Simulation summary

With r2SCAN+rVV10, we obtain for t-Hf₀.₅Zr₀.₅O₂:Eu (P42/nmc) with 6.25% Eu on the cation sublattice and 1.56% charge-compensating V_O on the O sublattice (fully relaxed Hf₁₅Zr₁₅Eu₂O₆₃ supercell, one special quasi-random structure) a mean bond length of O of 2.153 Å.
Calculations on tetragonal (P42/nmc) Hf0.5Zr0.5O2 with Ce on 12.5% of the cation sites (clamped to the polar phase's (001) plane at 0% biaxial strain, in its own lowest orientation, one quasi-random Hf14Zr14Ce4O64 cell) with r2SCAN+rVV10 yield a mean bond length of O of 2.160 Å.